[LAK on r2SCAN geometries] InGaZnO4 (amorphous), O atom (bonded to 1 In and 3 Zn; 3.90 Å from the defect) at an O vacancy holding one H (charge +1; as H on metal; the missing O was bonded to 1 In, 1 Ga and 1 Zn; nearest metals Ga at 1.8 Å, Zn at 2.1 Å, In at 2.4 Å, Zn at 3.0 Å and Ga at 3.5 Å) (remark: such values missed their lab check; a learned potential made the glass; includes a lasting rearrangement of the glass): ¹⁷O C_Q = 1.67 MHz
[transition-state theory on ωB97M-V//r2SCAN+rVV10] methylated amorphous SiO2 with 2.8 × 10¹⁴ Si-CH3/cm² and 1.4 × 10¹⁴ OH/cm² (SiOCH model), bis(ethylcyclopentadienyl)ruthenium adsorbed on a full inhibitor layer of HCOOH (bound by HCOOH + OH* → CHO2* + H2O; 1.4 per nm²), less one molecule per cell,, cell footprint 1.45 nm² (remark: not checked against measurements; one patch of a glass that a learned potential made; the slab may have a lower form; with estimated vibrations): activation energy of non-dissociative desorption at 250 °C (Arrhenius) = 0.63 eV, log10 of the molecular desorption rate constant in s⁻¹ at 150 °C = 10.7, log10 of the molecular desorption rate constant in s⁻¹ at 250 °C = 12.2